First-principles data

DFT (PBEsol) gives TiNbCAs in P63mc a resistivity at 300 K of 23.1 μΩ cm.
DFT (r2SCAN) predicts that tricopper silicide (Cu3Si) in Pm-3m, no. 221 has a resistivity at 300 K of 5.1 μΩ cm. As measured, Cu3Si (phase not stated) has a resistivity of 53 μΩ cm (film, 293 K).
DFT (r2SCAN) gives zirconium titanium nitride (ZrTiN2) in P-6m2, no. 187 a resistivity at 300 K of 20.6 μΩ cm.
DFT (PBEsol) predicts that WMo5Al2 intermetallic in P-4m2, no. 115 has a resistivity at 300 K of 20.8 μΩ cm.
DFT (PBEsol) predicts that Ba2MgIn3 in Cm has a resistivity at 300 K of 73.8 μΩ cm.
DFT (r2SCAN) gives Y3PdZn2 in P-3m1 a resistivity at 300 K of 35.1 μΩ cm.
DFT (PBEsol) gives Pd5Ga intermetallic in P-62m, no. 189 a resistivity at 300 K of 14.1 μΩ cm.
DFT (PBEsol) gives Sc2C in Pnnm (remark: doubtful) a resistivity at 300 K of 162.0 μΩ cm.
DFT (PBEsol) predicts that MgAl5 intermetallic in P-6m2, no. 187 has a resistivity at 300 K of 5.0 μΩ cm.
DFT (r2SCAN) predicts that ZnIr2Sn2 intermetallic in P-3m1, no. 164 has a resistivity at 300 K of 16.1 μΩ cm.
DFT (r2SCAN) gives SrMgCd5 intermetallic in I-4m2, no. 119 a resistivity at 300 K of 13.7 μΩ cm.
DFT (PBEsol) predicts that cobalt palladium silicide (Co3PdSi4) in R3, no. 146 has a resistivity at 300 K of 34.2 μΩ cm.